DFT results

compound; symmetry; system; method; VBM depth below vacuum [eV]
orthorhombic AgNi₂GaF₈(100) slab; #65; 10.0 Å thin film; HSE06; 6.98
ordered Hf₀.₅Zr₀.₅S₂; -; nanosheet; r2SCAN; 6.78
monoclinic LiTlZnSe₂(010) slab; #12; 8.3 Å thin film; HSE12+SOC; 5.62
trigonal Rb₂YScS₄(112̄0) slab; #164; 9.8 Å thin film; r2SCAN+D3(BJ)-ATM; 4.41